r2SCAN on r2SCAN+rVV10 geometries run on α-cristobalite SiO2(101) with 4.9 single silanols per nm², O atom (in C8H21HfO4; bonded to H, C and Hf; donating an H bond to O) of reacted Hf(OEt)4 (turned into C8H21HfO4 (with H from the slab, on O)), coverage 0.61 per nm² (remark: other products may be lower) finished: Bader charge of O (ground state) = -1.25 e, Bader charge of O (with the core hole, counting its charge) = -0.81 e, adsorbate's gain of Bader electrons with the core hole (which overstates the charge transfer) = 0.08